DFT results

Task: estimate the HSE06+D3(BJ)-ATM result for a (110)-oriented HfPtS2Se2 surface (space group Imm2) (d_slab = 15.8 Å).
Answer: calculated smallest direct gap 1.048 eV